Computed values

At the hybrid DFT (HSE06) level, Ta on Hf's site next to Y on Zr's site in HfZrO4 in Pc (polar orthorhombic phase, Hf and Zr in alternate (001) planes, charge +1, spin 1/2, about C1 symmetry, nucleus: O with 2 Hf at 2.09 to 2.13 Å, 1 Zr at 2.20 Å and 1 Y at 3.02 Å, 2.7 Å from the atom with the most spin) (remark: a lower, rearranged state exists) shows a smallest-magnitude principal value of the ¹⁷O hyperfine tensor of 0.27 MHz, a ¹⁷O A-tensor eigenvalue of intermediate magnitude of 0.51 MHz, a largest-magnitude principal value of the ¹⁷O hyperfine tensor of -25.2 MHz and a core-polarisation term of the isotropic ¹⁷O HFCC of 7.16 MHz.
At the HISS level, substitutional Al on an Zr site near the amorphous ZrO2/amorphous Al2O3 interface (1.3 Å into the amorphous ZrO2 from interface 1, at a site bonded to 7 O, Fermi level at the VBM of amorphous ZrO2, against fcc Al and hcp Zr) (remark: one site in one model; a hybrid's energy for a metal is a doubtful reference; not checked against measurements) shows a formation energy of the defect with charge q = -1 of 6.18 eV.
According to r2SCAN molecular dynamics, the recoil ejection of O from the surface of fluorinated α-Al2O3 (0001) surface bearing 15.3 bridging F atoms/nm² (single trajectory, 20.51 eV given to the O 2.07 Å lower than the top atom of the slab (4 O-Al bonds to the surface), directed 25° off the outward normal along a random unobstructed azimuth, 1.37 nm² lateral cell, 0 K) has a restoring force F acting on the recoiling O atom at 4.08 fs of 8.69 eV/Å, a restoring force F acting on the recoiling O atom at 8.01 fs of 13.58 eV/Å, a restoring force F acting on the recoiling O atom at 14.11 fs of 6.97 eV/Å, a restoring force F acting on the recoiling O atom at 23.73 fs of 1.69 eV/Å, a restoring force F acting on the recoiling O atom at 37.56 fs of 0.22 eV/Å and a restoring force F acting on the recoiling O atom at 51.92 fs of 0.44 eV/Å.
According to r2SCAN+rVV10, an isolated slab with 6 metal-atom layers built from bulk P21/c ZrO2 in the (111) orientation (bare, 1 Ti replacing Zr per 49 Å² cell, dopants in the outermost cation layer of the film) (remark: not checked against measurements) has an average effective coordination number of Ti of 3.8, an average Ti–ligand distance in the first coordination shell of 1.857 Å, an average net Bader charge per Ti atom of 2.25 e and an average bond vector change in regions remote from the dopants of 0.01 Å.
At the HSE06 on r2SCAN+rVV10 geometries level, wurtzite-type ZnO with manganese substituted on 8.33% of the cation sites (fully relaxed, one Zn44Mn4O48 SQS, uniform switching through the layered hexagonal (P6_3/mmc) structure) (remark: not checked against measurements; a structure has almost no gap, so the k-mesh may be too coarse) shows a polarisation switching barrier of 121.8 meV per formula unit.
At the rev-vdW-DF2 level, the reaction MoH2(EtCp)2* → MoH2(cyclo[C(CHCH3)CHCHCHCH])(EtCp)* + H* on Mo(110) precovered with 9.1 NH per nm² (1.75 nm² cell) (remark: this method missed its lab check on clean surfaces' barriers; the layer rearranges into a higher form than its reference, and a lower one may exist; an adsorbate's ring lies on the surface, and has nearly left its metal; the layer has a lower arrangement that the search missed) shows a forward activation barrier from the adsorbed reactant of 0.50 eV.
At the hybrid DFT (HSE06) level, a pair made of Mg at the Zr position and Ti at the Zr position in monoclinic zirconia in P21/c (charge -1, spin 1/2, about C1 symmetry, nucleus: O with 1 Mg at 2.17 Å and 2 Zr at 2.21 to 2.26 Å, with the most spin) (remark: this charge is never the stable one) shows a ¹⁷O isotropic hyperfine coupling constant of -44.1 MHz, a ¹⁷O anisotropic HFCC A_aniso (A∥ = A_iso + 2A_aniso) of -127 MHz, an oxygen-17 quadrupole coupling constant (QCC) of -15.0 MHz, an EFG asymmetry parameter η of 0.08, a net spin within the atom's Voronoi cell of 0.868 electrons and a s-projected spin magnetization within the atom's PAW sphere of 0.012 electrons.
At the r2SCAN on HSE06 geometries level, Ga at the P position in cubic indium phosphide in F-43m (charge -1, spin 1/2, about C1 symmetry, nucleus: P with 4 In at 2.56 to 2.58 Å, 4.21 Å from the atom with the most spin) (remark: the isotropic part lacks core polarization) shows an A_iso(³¹P) of 89.4 MHz and an anisotropic part of the ³¹P hyperfine tensor, (A∥ − a_iso)/2 of 22.3 MHz.
According to r2SCAN ΔSCF on r2SCAN+rVV10 geometries, an N atom (bonded to H, C and Si; one of 2 alike) of intact adsorbed SiH2(NHtBu)2 on fluorinated monoclinic HfO2(-111), with 18.3 F per nm² (coverage 0.76 per nm²) (remark: its lab check passed, but had no case like this; the surface is metastable, as it has a lower form; a bond of the surface opens) has a N 1s binding energy (referenced to the vacuum level of the adsorbate-free surface, calibrated to one measured line) of 403.65 eV.
According to r2SCAN on r2SCAN+rVV10 geometries, intact adsorbed HfI4 on TaN(100) (cubic, clean, distorted) (areal coverage of 0.65 per square nanometer) (remark: the thin slab distorts; the surface is metastable, as it has a lower form) has a work function of the adsorbate-covered surface of 3.65 eV.
According to PBEsol + harmonic transition-state theory on rescaled r2SCAN geometries and vibrations, migration of the Ar interstitial in iridium (Ir) in Fm-3m (remark: not checked against measurements; the small cell strains the interstitial, raising its energy; the small cell strains the saddle, raising its energy; most of the impurity would be trapped at vacancies, so a measured diffusivity would be lower) has a base-10 logarithm of the diffusivity D (m²/s) at 100 °C of -19.4, a base-10 logarithm of the diffusivity D (m²/s) at 400 °C of -13.5, a base-10 logarithm of the diffusivity D (m²/s) at 800 °C of -10.7, a diffusion activation energy Q (from the slope of the Arrhenius plot at 400 °C) of 0.99 eV and a common logarithm of the diffusion frequency factor D₀ in m²/s at 400 °C of -6.1.
According to rev-vdW-DF2, the reaction NiCp(NO)* → Ni(NO)* + (Cp)* on Al/Ni-terminated NiAl(110) precovered with 22.4 Ni per nm² (0.94 nm² of surface per periodic cell) (remark: this method missed its lab check on clean surfaces' barriers; the surface itself rearranges; the layer rearranges into a higher form than its reference, and a lower one may exist; the clean surface was searched harder than the layer; only an estimate, as no saddle converged; it binds differently on the clean surface) has a difference in gas-referenced transition-state energy between the covered and clean surfaces (covered − clean) of -2.63 eV.
According to r2SCAN molecular dynamics, the recoil ejection of Cl from the surface of Si(110):H (1 H per top Si) + 2.4 HCl/nm² (Cl recoil perpendicular to and away from the surface, site 1.01 Å below the outermost atom, 1 Cl–Si surface bond, cell area 1.25 nm², 0 K) (remark: not checked against measurements) has an outward kinetic energy of escaped chlorine (estimated, 9.322 eV recoil) of 0.79 eV, an outward kinetic energy of escaped chlorine (estimated, 9.848 eV recoil) of 2.14 eV, an outward kinetic energy of escaped chlorine (estimated, 10.99 eV recoil) of 3.92 eV and an outward kinetic energy of escaped chlorine (estimated, 13.68 eV recoil) of 7.10 eV.
According to RPBE, a Si3≡Si• dangling bond near the Al2O3/Si(001) interface (0.5 Å into the Si from interface 2, the lower (001) face of Si against Al2O3, total charge 0, reaction: among the atoms of Si-Cl + H2O, a step that breaks Si-Cl, Al-O and O-H and forms Si-O, Al-Cl and O-H) (remark: one path at one site in one model; a more direct path may be much lower; not checked against measurements) has a transition state (TS) energy with the non-interacting neutral passivated defect and H2O gas molecule as the reference of 1.35 eV.
According to binary-encounter-Bethe (BEB) theory on G0W0 levels//ωB97X-D3(BJ), gaseous Ta(O)Me (name: methyloxotantalum) (remark: not checked against measurements; spin-contaminated) has a total electron ionization cross section at 50 eV of 10.3 Å², a total electron ionization cross section at 70 eV of 10.7 Å², a total electron ionization cross section at 100 eV of 10.2 Å², a total electron ionization cross section at 200 eV of 8.08 Å², a total electron ionization cross section at 500 eV of 4.75 Å² and a total electron ionization cross section at 1000 eV of 2.88 Å².
According to hybrid DFT (HSE06), Ga on As's site next to N on As's site in zinc-blende GaAs in F-43m (in its lowest form at each charge) has a trap level Et − Ev (-/2-) of 0.81 eV, a pressure dependence of the (-1/-2) level above EV, d(ET − EV)/dP of 14 meV/GPa and a d[EC − ε(-1/-2)]/dP of 104 meV/GPa.